LiAl(SeO4)2 [C2/m] by r2SCAN → electron density of states mass 0.62 m_e, effective density of conduction states at 300 K 1.2e+19 per cm³, distance to the next conduction band 1.01 eV, hole mass 2.4 m_e, hole density of states mass 3.4 m_e, effective density of valence states at 300 K 1.6e+20 per cm³
orthorhombic BeH$_4$Rb$_2$ [No. 62] by r2SCAN → electron density of states mass 1.7 m_e, effective density of conduction states at 300 K 5.3e+19 per cm³, distance to the next conduction band 0.00 eV, hole mass 3.8 m_e, hole density of states mass 8.3 m_e, effective density of valence states at 300 K 6e+20 per cm³
K2SrHfTe4 [P2/m] by r2SCAN+rVV10 → electron density of states mass 1.4 m_e, effective density of conduction states at 300 K 4.2e+19 per cm³, distance to the next conduction band 1.03 eV, hole mass 0.42 m_e, hole density of states mass 0.59 m_e, effective density of valence states at 300 K 1.1e+19 per cm³
monoclinic As$_2$AuCuNa$_4$ [No. 12] by r2SCAN → electron density of states mass 0.52 m_e, effective density of conduction states at 300 K 9.4e+18 per cm³, distance to the next conduction band 0.07 eV, hole mass 0.36 m_e, hole density of states mass 2.0 m_e, effective density of valence states at 300 K 7.4e+19 per cm³
orthorhombic S$_2$Tb$_2$Te [No. 71] by r2SCAN+rVV10 → electron density of states mass 0.57 m_e, effective density of conduction states at 300 K 1.1e+19 per cm³, distance to the next conduction band 0.49 eV, hole mass 0.49 m_e, hole density of states mass 0.67 m_e, effective density of valence states at 300 K 1.4e+19 per cm³
triclinic Cs$_2$F$_6$O$_2$ [No. 1] by r2SCAN → electron density of states mass 7.7 m_e, effective density of conduction states at 300 K 5.3e+20 per cm³, distance to the next conduction band 0.12 eV, hole mass 2.0 m_e, hole density of states mass 9.9 m_e, effective density of valence states at 300 K 7.8e+20 per cm³
RbLaF4 [P4/mmm] by r2SCAN → electron density of states mass 5.9 m_e, effective density of conduction states at 300 K 3.6e+20 per cm³, distance to the next conduction band 0.03 eV, hole mass 4.0 m_e, hole density of states mass 5.5 m_e, effective density of valence states at 300 K 3.2e+20 per cm³
CeGdS3 [Pnma] by r2SCAN → electron density of states mass 0.38 m_e, effective density of conduction states at 300 K 5.9e+18 per cm³, distance to the next conduction band of its spin 0.24 eV, distance to the conduction bottom of the other spin 0.06 eV, hole mass 21 m_e, hole density of states mass 9.0 m_e
tetragonal Li$_6$N$_4$Ru [No. 137] by r2SCAN → electron density of states mass 3.0 m_e, effective density of conduction states at 300 K 1.3e+20 per cm³, distance to the next conduction band of its spin 0.45 eV, hole mass 3.7 m_e, hole density of states mass 3.7 m_e, effective density of valence states at 300 K 1.8e+20 per cm³
monoclinic SbSe$_6$Tl$_3$Y$_2$ [No. 12] by r2SCAN+rVV10 → electron density of states mass 0.28 m_e, effective density of conduction states at 300 K 3.6e+18 per cm³, distance to the next conduction band 0.92 eV, hole mass 0.41 m_e, hole density of states mass 0.42 m_e, effective density of valence states at 300 K 6.9e+18 per cm³
tetragonal Ba$_4$Fe$_2$I$_5$S$_4$ [No. 87] by r2SCAN+rVV10 → electron density of states mass 2.1 m_e, effective density of conduction states at 300 K 7.9e+19 per cm³, distance to the next conduction band of its spin 0.05 eV, hole mass 14 m_e, hole density of states mass 8.5 m_e, effective density of valence states at 300 K 6.2e+20 per cm³
LiLaZn2H8 [P-3] by r2SCAN → electron density of states mass 2.8 m_e, effective density of conduction states at 300 K 1.2e+20 per cm³, distance to the next conduction band 0.00 eV, hole mass 0.88 m_e, hole density of states mass 3.3 m_e, effective density of valence states at 300 K 1.5e+20 per cm³
tetragonal Cd$_2$F$_8$MnSr [No. 82] by r2SCAN+U → electron density of states mass 0.31 m_e, effective density of conduction states at 300 K 4.3e+18 per cm³, distance to the next conduction band of its spin 3.94 eV, distance to the conduction bottom of the other spin 0.19 eV, hole mass 31 m_e, hole density of states mass 12 m_e
hexagonal LiO$_4$RbRu [No. 173] by r2SCAN → electron density of states mass 15 m_e, effective density of conduction states at 300 K 1.4e+21 per cm³, distance to the next conduction band of its spin 0.03 eV, hole mass 24 m_e, hole density of states mass 20 m_e, effective density of valence states at 300 K 2.3e+21 per cm³
Li8SnO6 [R-3] by r2SCAN → electron density of states mass 0.63 m_e, effective density of conduction states at 300 K 1.3e+19 per cm³, distance to the next conduction band 3.50 eV, hole mass 3.1 m_e, hole density of states mass 11 m_e, effective density of valence states at 300 K 9.4e+20 per cm³
trigonal Cd$_2$Cl$_9$MgRb$_3$ [No. 164] by r2SCAN+rVV10 → electron density of states mass 0.33 m_e, effective density of conduction states at 300 K 4.7e+18 per cm³, distance to the next conduction band 2.60 eV, hole mass 2.8 m_e, hole density of states mass 10 m_e, effective density of valence states at 300 K 8e+20 per cm³
monoclinic C$_{14}$H$_{20}$N$_2$O$_2$ [No. 14] by r2SCAN+rVV10 → electron density of states mass 8.4 m_e, effective density of conduction states at 300 K 6.1e+20 per cm³, distance to the next conduction band 0.00 eV, hole mass 39 m_e, hole density of states mass 20 m_e, effective density of valence states at 300 K 2.3e+21 per cm³
C6H5IN2O2 [P-1] by r2SCAN+rVV10 → electron density of states mass 7.3 m_e, effective density of conduction states at 300 K 5e+20 per cm³, distance to the next conduction band 0.13 eV, hole mass 7.3 m_e, hole density of states mass 8.6 m_e, effective density of valence states at 300 K 6.3e+20 per cm³
trigonal Cu$_2$InLaO$_4$ [No. 164] by r2SCAN → electron density of states mass 0.63 m_e, effective density of conduction states at 300 K 1.3e+19 per cm³, distance to the next conduction band 2.82 eV, hole mass 3.3 m_e, hole density of states mass 13 m_e, effective density of valence states at 300 K 1.1e+21 per cm³
Rb2CeTe3 [C2/m] by r2SCAN+rVV10 → electron density of states mass 31 m_e, effective density of conduction states at 300 K 4.4e+21 per cm³, distance to the next conduction band 0.00 eV, hole mass 3.5 m_e, hole density of states mass 11 m_e, effective density of valence states at 300 K 9.3e+20 per cm³
Li6Gd2UN6 [P-31m] by r2SCAN → electron density of states mass 5.1 m_e, effective density of conduction states at 300 K 2.9e+20 per cm³, distance to the next conduction band of its spin 0.06 eV, hole mass 1.3 m_e, hole density of states mass 1.3 m_e, effective density of valence states at 300 K 3.8e+19 per cm³
triclinic C$_{16}$H$_{19}$ClFN [No. 2] by r2SCAN+rVV10 → electron density of states mass 4.6 m_e, effective density of conduction states at 300 K 2.4e+20 per cm³, distance to the next conduction band 0.03 eV, hole mass 4.6 m_e, hole density of states mass 8.4 m_e, effective density of valence states at 300 K 6.1e+20 per cm³
CsNaSe [P4/nmm] by r2SCAN+rVV10 → electron density of states mass 0.27 m_e, effective density of conduction states at 300 K 3.4e+18 per cm³, distance to the next conduction band 0.13 eV, hole mass 1.8 m_e, hole density of states mass 2.8 m_e, effective density of valence states at 300 K 1.2e+20 per cm³
tetragonal AgIn$_2$LiTe$_4$ [No. 121] by r2SCAN+rVV10 → electron density of states mass 0.14 m_e, effective density of conduction states at 300 K 1.3e+18 per cm³, distance to the next conduction band 1.39 eV, hole mass 0.55 m_e, hole density of states mass 1.4 m_e, effective density of valence states at 300 K 4e+19 per cm³